Q: What does DFT (PBEsol) give for a single Ta adatom at a densely packed step edge of Rh(100)?
A: The minimum Rh distance at the step's foot is 2.44 angstrom, the Bader atomic charge at the step foot is 1.18 e and the magnitude of the Hirshfeld-partitioned spin moment at the step foot is 0.00 μB.